DFT results

diamond (carbon), N$_{C}$–O$_{C}$ complex, charge 0, spin 1/2, about Cs symmetry, nucleus: C with 4 C at 1.53 to 1.55 Å, 2.33 Å from the atom with the most spin, mean of 2 alike; HSE06 hybrid DFT; ¹³C Fermi contact term a: 46.1 MHz; anisotropic ¹³C HFC A$_{aniso}$ (A∥ = A$_{iso}$ + 2A_aniso): 4.31 MHz; site spin magnetisation (Voronoi-cell integration): 0.039 electrons; s-orbital spin population in the atom's PAW sphere: 0.007 electrons; l = 1 component of the spin population in the atom's PAW sphere: 0.020 electrons
4H-silicon carbide [P6$_{3}$mc], As$_{Si}$–Cl$_{C}$ complex, 4H polytype, charge +1, spin 1/2, on the hexagonal site of C and the hexagonal site of Si, about Cs symmetry, nucleus: C with 4 Si at 1.88 to 1.89 Å, 4.4 Å from the atom with the most spin; PBEsol on HSE06 geometries; ¹³C Fermi contact term a: 21.0 MHz; anisotropic ¹³C HFC A$_{aniso}$ (A∥ = A$_{iso}$ + 2A_aniso): 1.23 MHz; site spin magnetisation (Voronoi-cell integration): 0.013 electrons